{"formula": "trigonal barium lanthanum palladium antimonide BaLaPd2Sb2", "sg": "No. 164", "case": "(11-20) slab, film thickness 9.1 Å", "xc": "WC", "work function Φ [eV]": 3.1}
{"formula": "cubic V-Mo-Mn compound V2MoMn", "sg": "No. 216", "case": "(110) slab, film thickness 10.4 Å", "xc": "WC", "work function Φ [eV]": 4.4}
{"formula": "hexagonal Mn-Ni compound MnNi3", "sg": "No. 194", "case": "(0001) slab, film thickness 8.1 Å", "xc": "PBEsol", "work function Φ [eV]": 5.0}
{"formula": "tetragonal NbSiSb", "sg": "No. 129", "case": "(100) slab, film thickness 7.3 Å", "xc": "AM05", "work function Φ [eV]": 4.1}